At the hybrid DFT (HSE06) level, MgLuCu2 (space group Fm-3m) shows a density of states within about 0.2 eV of the Fermi energy of 0.600 states/eV per atom and a ⟨vF⟩ of 6.361 10⁵ m/s. According to MS-PBEl, ScAgS2 (space group P3m1) (remark: doubtful) has a hole effective mass (harmonic mean over directions) of 0.758 m₀. According to SevenNet-l3i5 (machine-learned potential), Fe4IrPdGe2 (space group P-4m2) (remark: doubtful: it relaxed to a cell whose proportions differ from the given one's by over 8%) has a formation energy from the elements of -0.15 eV/atom. At the DFT (r2SCAN) level, Sc4NiPt3Cu4Sn4 (space group P-43m) (biaxially strained by +1% in the (001) plane) (remark: doubtful) shows an E_strain of 0.144 meV atom⁻¹. According to r2SCAN+rVV10, Mo2VReTe8 (space group Imm2) (+2% biaxial strain in the (010) plane) (remark: doubtful: two programs disagree under rev-vdW-DF2) has an E_strain of 9.231 meV atom⁻¹. According to DFT-LDA, Al8C2S7O (space group Cm) (biaxially strained by -1.5% in the (010) plane) has a theoretical band gap of 1.96 eV. At the hybrid DFT (HSE06) level, Mg2AgAu3Zn10 (space group Cm) shows a theoretical band gap of 0.00 eV. According to hybrid DFT (HSE06), NbV4Rh (space group F-43m) has a density of states within about 0.2 eV of the Fermi energy of 0.809 states/eV per atom. According to HISS+SOC, Pt6GaGe (space group I-42m) (biaxially strained by +0.8% in the (001) plane) has a theoretical band gap of 0.00 eV. According to MACE-MPA-0 (machine-learned potential), Ti5Ge3Se (space group P63/mcm) has a cell volume per atom of 16.2 Å³/atom. According to DFT (PBEsol), Hf3Co6B3Si2Ge (space group Fmm2) (biaxially strained by -1.5% in the (001) plane) has a cell volume per atom of 11.3 Å³/atom. At the r2SCAN+D3(BJ) level, NbO3 (space group P21/m) shows a density of states within about 0.4 eV of the Fermi energy of 0.107 states/eV per atom. According to optPBE-vdW, VPtAl (space group P63/mmc) (FM state) has a density of states within about 0.4 eV of the Fermi energy of 1.121 states/eV per atom and a spin polarisation in the vicinity of the Fermi level of 13.84 %. According to DFT (r2SCAN), MgCd2Te3 (space group Cm) (same cell size and shape as MgZn2Te3) has a bulk modulus of 70 GPa. At the DFT (r2SCAN) level, Cs2PoI6 (space group Fm-3m) (biaxially strained by +3% in the (110) plane) shows an E_strain of 4.955 meV atom⁻¹ and a mean in-plane stress σ∥ (positive = tensile) of 0.514 GPa. At the DFT (r2SCAN) level, Pb3HgS4 (space group P4/mmm) shows a formation energy from the elements of -0.49 eV/atom.